| formula | space group | case | method | result |
|---|---|---|---|---|
| orthorhombic MnFeCoPd | Amm2, #38 | - | GGA-PBE | longest Mn–X distance (X = first-shell neighbor) 3.146 Å |
| orthorhombic Mn4NiZn5 | Cmmm, #65 | +3% biaxial strain in the (001) plane | GGA-PBEsol | longest Mn–X distance (X = first-shell neighbor) 3.162 Å; relative change in the (001) interplanar spacing -4.347 % |